Formula & Case & Method & Remark & Result \\
\hline
Zr(NEtMe)4 adsorbed on bare wurtzite ZnO(10-10) & coverage 0.54 per nm², intact & RPBE-D3//r²SCAN+rVV10 & not checked against measurements & adsorption energy (negative if bound) -3.85 eV \\
Ru(acac)3 adsorbed on Ru(10-15) precovered with 1.2 acac per nm² & 1.69 nm² cell, acac: acetylacetonate & optB88-vdW//rev-vdW-DF2 & the same calculation in rev-vdW-DF2 missed its lab check on clean surfaces & adsorption energy E$_{ads}$ (negative = bound) -4.56 eV; ΔΔE_ads vs. clean surface (positive = weaker binding) 1.07 eV \\
cyclic adsorbate cyclo[CH(CH$_{3}$)CH$_{2}$CH$_{2}$CH$_{2}$CH$_{2}$] on an Ir(100) slab & - & RPBE//rev-vdW-DF2 & the same calculation in rev-vdW-DF2 missed its lab check & adsorption energy E$_{ads}$ (negative = bound) 0.29 eV; formation energy referenced to gas-phase CH$_{4}$ and H$_{2}$ 5.14 eV \\
TaF$_{5}$ adsorbed at the bare ($\bar{1}$11) face of monoclinic ZrO$_{2}$ & undissociated, 0.75 molecules/nm² & r²SCAN+rVV10 & not checked against measurements; counts from the monomer, though the vapour can be largely dimers & adsorption energy (negative if bound) -3.47 eV \\
Mo(CH2CHCH2)Cp(CO)2 adsorbed on Mo(321) precovered with 10.8 O per nm² & 1.67 nm² cell & rev-vdW-DF2 & this method missed its lab check on clean surfaces; an adsorbed state may be short-lived; it may split as it lands & adsorption energy E$_{ads}$ (negative = bound) -0.84 eV \\
HI adsorbed on Rh(111) precovered with 1.3 hfac per nm² & 1.57 nm² cell, hfac: hexafluoroacetylacetonate & optB88-vdW//rev-vdW-DF2 & the same calculation in rev-vdW-DF2 missed its lab check on clean surfaces & adsorption energy E$_{ads}$ (negative = bound) -1.04 eV \\